DFT results

Compound	Case	Theory	Remark	Result
pristine Mo(110)	reaction Mo(CO)6 → Mo(CO)5* + CO* at a full inhibitor layer of butyl(dimethylamino)dimethylsilane (bound by SiMe2(nBu)(NMe2) → SiC8H20N* + ½ H2; 2.0 per nm²), less one molecule per cell,, 1.54 nm² supercell, gas pressure 10 Pa	transition-state theory on optB88-vdW//r2SCAN+rVV10	not checked against measurements; with estimated vibrations	log10(r_net / s⁻¹) per site at 150 °C, competing reactions neglected 4.2; log10(r_net / s⁻¹) per site at 250 °C, competing reactions neglected 4.2; log10(r_net / s⁻¹) per site at 350 °C, competing reactions neglected 4.1
gas-phase reaction TeH(OMe) → Te + MeOH	-	r2SCAN-D4//PBE0-D3(BJ)	not checked against measurements; the products need a change of spin	one-step activation enthalpy at 298 K 147.9 kJ mol⁻¹